Calculated properties

| compound | space group | system | method | remark | phonon-limited resistivity at 300 K [μΩ cm] |
|---|---|---|---|---|---|
| hexagonal HfNb<sub>3</sub>N<sub>4</sub> | P-6m2 | at the lattice parameters of HfZr<sub>3</sub>N<sub>4</sub> | DFT-PBEsol | doubtful | 69.8 |